First-principles data

Within DFT-r2SCAN, a pair made of Mg at the Si position and P at the C position in 4H-silicon carbide (4H host, defect charge -1, C site (C–Si 4 × 1.89 Å) and Si site (Si–C 4 × 1.88–1.89 Å)) (remark: such values missed their lab check) is found to have an average change in carbon 1s binding energy from its perfect-crystal value for 2 atoms 2.4 Å from the defect center (initial-state approximation) of -1.67 eV, a C 1s binding energy shift relative to defect-free bulk in the initial-state approximation (single atom 2.5 Å from the defect centre) of -1.62 eV, an average change in carbon 1s binding energy from its perfect-crystal value for 2 atoms 3.4 Å from the defect center (initial-state approximation) of -0.28 eV and a C 1s binding energy shift relative to defect-free bulk in the initial-state approximation (single atom 3.7 Å from the defect centre) of -0.19 eV.